DFT results

At the r2SCAN+rVV10 level, the etch step *HfBr + HBr(g) → *HfBr-Br + H (on 1 O), where Br is shared with Hf (HBr splitting its H-Br bond; once the site has reacted with 1 HBr) on uncovered monoclinic HfO2 (001) (1.06 nm² cell) (remark: not checked against measurements; the surface is metastable, as it has a lower form) shows an adsorption energy before reaction (negative if bound) of -0.54 eV and a reaction energy (from the separated reactants to the product) of -1.23 eV.
According to r2SCAN+rVV10, the reaction SiCl2(g) + H* → SiHCl2* (insertion in a surface bond) at a surface Si atom on H-covered 3C-SiC(001) 2×1 surface (1.52 nm² cell) (remark: not checked against measurements) has an adsorption energy before reaction (negative if bound) of -0.45 eV and a reaction energy (from the separated reactants to the product) of -1.73 eV.